DFT results

* wurtzite GaN, iron in an interstitial position (Fe_i), charge +3, spin 5/2, about C3v symmetry, nucleus: Ga with 4 N at 1.93 to 2.05 Å, 3.99 Å from the atom with the most spin, mean of 3 alike: DFT-HSE06 (remark: the isotropic part lacks core polarization) smallest-magnitude principal value of the ⁶⁹Ga hyperfine tensor 7.53 MHz, ⁶⁹Ga principal hyperfine coupling constant (second largest in magnitude) 7.54 MHz, gallium-69 hyperfine parameter along the principal axis of strongest coupling 13.3 MHz